{"compound": "InGa₂I₃", "space_group": "I4/mmm, no. 139", "method": "r2SCAN+rVV10", "hole eff. mass (ab plane) [m0]": 0.21, "hole eff. mass (c direction) [m0]": 0.53}
{"compound": "VPS₄", "space_group": "C2/m, no. 12", "method": "r2SCAN+rVV10 shifted to the HSE06 gap", "principal index of refraction at λ = 589 nm with vibration direction 31° from c": 2.57, "n (E ∥ b, λ = 589 nm)": 2.91, "refractive index n at 29° from [100] (λ = 589 nm)": 3.21}
{"compound": "AgAuF₃", "space_group": "P2₁/c, no. 14", "method": "r²SCAN", "electron effective mass at 16° from [101] [m0]": 1.1, "electron effective mass at 24° from [101̄] [m0]": 2.8, "electron effective mass along the b axis [m0]": 2.9}
{"compound": "Ti2Pt2SnSi", "space_group": "Pm", "method": "r²SCAN", "average Bader volume of Ti [Å3]": 10.5, "average Bader volume of Pt [Å3]": 25.7, "average Bader volume of Sn [Å3]": 21.2, "average Bader volume of Si [Å3]": 16.1}
{"compound": "Zr₂AuGe₂", "space_group": "P4/mbm, no. 127", "method": "r²SCAN", "shortest Ge–Ge bond length [Å]": 2.46, "first-neighbor distance r(Au–Ge) [Å]": 2.70, "first-neighbor distance r(Zr–Ge) [Å]": 2.72}
{"compound": "ZnNiPtO4", "space_group": "Imma", "method": "r2SCAN+U", "average Bader volume of Zn [Å3]": 11.1, "average Bader volume of Ni [Å3]": 8.5, "average Bader volume of Pt [Å3]": 12.3, "average Bader volume of O [Å3]": 11.2}
{"compound": "Cu2ZnSiSe3S", "space_group": "Cm", "method": "r²SCAN", "Zn NQCC (absolute value) [MHz]": 8.17, "Zn NQR frequency ν_NQR (highest line) [MHz]": 2.45, "zz component of the Si electric-field-gradient tensor in its principal axis system [×10²¹ V/m²]": 0.199, "ηQ(Si)": 0.86, "zz component of the S electric-field-gradient tensor in its principal axis system [×10²¹ V/m²]": 9.96, "ηQ(S)": 0.42}
{"compound": "C₁₁H₁₃NO", "space_group": "P2₁, no. 4", "method": "r2SCAN+rVV10", "2p orbital population per C atom (occupied states)": 2.8, "occupied C 2p band center relative to the valence band maximum [eV]": -5.26, "1s orbital population per H atom (occupied states)": 0.6, "occupied H 1s band center relative to the valence band maximum [eV]": -5.78, "2p orbital population per O atom (occupied states)": 4.2, "occupied O 2p band center relative to the valence band maximum [eV]": -4.98}
{"compound": "Y₆FeBr₁₀", "space_group": "P1̄, no. 2", "method": "r2SCAN+rVV10", "effective hole mass along a direction 20 degrees from the crystallographic b axis [m0]": 3.8, "effective hole mass 24° away from the [11̄1̄] direction [m0]": 5.6, "hole effective mass at 19° from the normal to the bc plane [m0]": 16}
{"compound": "AgV2(PO4)(P2O7)", "space_group": "C2/c", "method": "r2SCAN+U", "second-order elastic constant C46 [GPa]": -16.7}
{"compound": "C₇H₆N₂O₈", "space_group": "C2, no. 5", "method": "r2SCAN+rVV10", "shear modulus G [GPa]": 7.6, "elastic modulus (E) [GPa]": 20.2, "ν": 0.32, "mass per unit volume [g/cc]": 1.88, "modulus of hydrostatic compression [GPa]": 17.9, "elastic anisotropy index Aᵁ": 3.2}
{"compound": "SbNS", "space_group": "P2₁/c, no. 14", "method": "r2SCAN+rVV10", "second-order elastic constant C11 [GPa]": 9.1, "second-order elastic constant C12 [GPa]": 1.2, "second-order elastic constant C13 [GPa]": 2.3, "second-order elastic constant C22 [GPa]": 16.4, "second-order elastic constant C23 [GPa]": 13.8, "second-order elastic constant C33 [GPa]": 28.9}